orthorhombic NbLi3S2Se2 (Cmm2, #35) was studied in PBEsol, where its lowest zone-center optical phonon frequency (negative if imaginary) equals 59.42 cm^-1.

Within r²SCAN0, trigonal Al2In3BP6 (P3m1, #156) (at 1.5 GPa) is found to have a theoretical minimum vertical band gap of 1.409 eV.

Within PBEsol, tetragonal LiPbSeF (P4/nmm, #129) (remark: without LO-TO splitting) is found to have a top zone-centre optical mode of 404 cm^-1.

Within vdW-DF-cx, Mg2CdZnO4 (P3m1) (+2.4% biaxial strain in the (0001) plane, other dimensions held) is found to have a hole conductivity effective mass (directional harmonic mean) of 0.899 m_e, an E(ε) − E(0) of 11.47 meV/atom and a ⟨σ_∥⟩ (tension positive) of 5.584 GPa.